formula & system & functional & remark & result \\
\hline
InGaZnO4 (amorphous, quench rate = 3 K/ps) & O atom (of a hydroxyl; neighbours In at 2.11 Å (which has 6 O), In at 2.14 Å (6 O); H at 0.980 Å; 0.98 Å from the defect) at interstitial H (charge +1; as a hydroxyl; nearest metals In at 2.6 Å, Zn at 2.6 Å, In at 2.6 Å, Ga at 2.7 Å and Zn at 2.9 Å), 1 eV broadening, energy scale calibrated to ZnO's measured peak & r2SCAN with half a core hole & such values missed their lab check; a learned potential made the glass; includes a lasting rearrangement of the glass & O K-edge onset energy (σ = 0.25 Mb) 533.18 eV; centre of gravity of the oxygen K-edge X-ray absorption spectrum over 528–548 eV 539.89 eV; position of the only O K-edge absorption peak 539.6 eV \\
reactant complex of the gas-phase ligand exchange Pt(CH3)3Cp + BH3 → PtH(CH3)2Cp + BH2CH3 & singlet & PW6B95-D3(BJ)//ωB97X-D3(BJ) & not checked against measurements & enthalpy change from the free reactants at 298 K -50.0 kJ/mol \\
amorphous Ga-Zn oxide (Ga:Zn = 1:1) & Ga atom (bonded to 4 O; 3.88 Å from the defect) at an O vacancy (charge +2; the missing O was bonded to 2 Ga and 1 Zn; nearest metals Zn at 2.7 Å, Ga at 2.7 Å, Ga at 3.1 Å, Zn at 3.7 Å and Ga at 3.8 Å) & HSE06 on r2SCAN geometries & such values missed their lab check; a learned potential made the glass; the sign means little, as η is near 1 & C_Q(⁷¹Ga) -22.6 MHz \\
short-circuited Ru(0001)/Pca2_1-Hf0.5Zr0.5O2(111)/Ru(0001) heterostructure & 6 cation planes thick, ordered alloy, hcp Ru strained to fit the film, abrupt single-domain model, polarization counted from cubic fluorite, with 1/2 N added for each outermost cation at its top interface, polarized toward the top interface & HSE06 band edges on the r2SCAN+rVV10 line-up & this method missed its lab check & electron barrier height for polarization directed away from the interface 2.29 eV; Schottky barrier for electrons Φ_Bn (P toward the contact) 2.59 eV; Φ_p (P pointing away from the interface) 3.46 eV; p-type SBH (polarization into the interface) 3.17 eV \\
Si(100)-(2×1):H with one H on each dimer atom & etch step (*Si)2SiCl2 + Cl(g) → (*Si)SiCl3 + *Si• (Cl• breaking the Si-Si back bond; once the site has reacted with 1 HCl), 1.18 nm² cell & r2SCAN+rVV10 & this method missed its lab check on barriers; no saddle was found; semilocal DFT tends to lower or remove radicals' barriers; the barrier from the intact adsorbed state is unknown; the path was followed in a higher electronic state & E_TS − E_IS 0.00 eV \\
the reaction Ta(NH3)Cl2* → Ta(NH2)Cl2* + H* on N-terminated ε-TaN(10-11) & - & harmonic transition-state theory on rev-vdW-DF2 & this method missed its lab check on barriers & log10 k_f(200 °C) in s⁻¹ 6.5; log10 k_f(300 °C) in s⁻¹ 7.5; log10 k_f(400 °C) in s⁻¹ 8.2; base-10 logarithm of the per-site reverse rate constant in s⁻¹ at 300 °C and unit coverages -4.8 \\
Si4O5N2 layer on the (001) surface of silicon & Si atom (bonded to 1 F at 1.64 Å and 3 Si at 2.32 to 2.37 Å; bonded to the added F; 1.0 Å into the Si from the interface) at a Si dangling bond (backed by three Si, a centre of the Pb family) with added F (charge 0; 0.9 Å into the Si from the interface) in a stack & PBEsol ΔSCF on HSE06 geometries & atoms' shifts narrowly missed their lab check; one small model of the interface; the frozen core made Si's shifts 12% too large in test molecules & Si 2p core-level binding-energy shift ΔE_B from the average peak position inside the pristine silicon 0.91 eV; initial-state term of the Si 2p XPS chemical shift, measured from the mean peak position within the Si layer of the defect-free model 0.50 eV; final-state contribution to the Si 2p core-level shift relative to the mean line inside defect-free Si 0.41 eV \\
atomic H adsorbed on Ru(0001) precovered with 1.3 PhEt per nm² & 1.59 nm² cell, PhEt: ethylbenzene & RPBE//rev-vdW-DF2 & the same calculation in rev-vdW-DF2 missed its lab check on clean surfaces; the clean surface's cell may differ in width & coverage-induced change in adsorption energy from the clean surface (positive if weaker) 0.03 eV \\